We ran B3LYP-D4/C-PCM on the first intermediate in the aqueous oxidation of the Ge-Si bond of Ge(OH)3-SiH3 (a cluster model of SiGe) by H2O2 with HCl (3 further explicit waters, etchant at 1 mol/L, its parts already together, multistep oxidation; at this point: with the bond broken and nothing in its place) and found that its internuclear distance of the scissile Ge–Si bond to the leaving group is 4.595 Å.